First-principles data

Task: estimate the PBEsol ΔSCF on HSE06 geometries result for a Si atom (bonded to 1 H at 1.49 Å and 3 Si at 2.36 to 2.39 Å; bonded to the added H; 2.5 Å into the Si from the interface) at a regular Si-Si bond with added 2 H (charge 0; 1.3 Å into the Si from the interface) in a stack of SiO2 on Si(001) (model 2) (remark: atoms' shifts narrowly missed their lab check; one small model of the interface; atoms move off their sites; the named bond stays whole, and another breaks; the frozen core made Si's shifts 12% too large in test molecules).
Answer: Si 2p core-level shift relative to the same atom in the defect-free structure 0.06 eV, Si 2p ΔBE, initial-state part (with defect minus without, same atom) -0.12 eV and core-hole screening contribution to the Si 2p shift with respect to the same atom in the absence of the defect 0.18 eV

Task: estimate the r2SCAN ΔSCF on HSE06 geometries result for a Si atom (bonded to 2 O at 1.63 to 1.64 Å and 1 C at 1.91 Å; 1.8 Å from the defect's centre; 1.2 Å into the amorphous SiO2 from the interface at the C face (000-1) of 4H-SiC) at an O vacancy (charge -1; spin moment 1 μB; 1.7 Å into the amorphous SiO2 from the interface at the C face (000-1) of 4H-SiC) in a stack of SiO2/4H-SiC (polar faces) (remark: atoms' shifts narrowly missed their lab check; one small model of the interface; the mean of any spin-split line; includes a move of the unpaired electrons, which photoemission may not show; the frozen core made Si's shifts 12% too large in test molecules).
Answer: Si 2p core-level shift relative to the same atom in the defect-free structure -2.34 eV